- BaPtSi₃ (I4mm, No. 107): DFT (r2SCAN) average volume per atom 20 Å³/atom
- P₂S₁₈ (C2, No. 5): r2SCAN+D4 average volume per atom 28 Å³/atom
- NaHS (Ama2): DFT (r2SCAN) calculated band-gap energy 3.7 eV
- V2Fe4BeSi (P4/mmm): DFT (PBE) E_f -0.4 eV/atom